Crystal; Symmetry; Method; Remark; Net magnetic moment [μB per atom]
UCuSb2; P21/m; r2SCAN+rVV10; the magnetic order is undecided; 0.66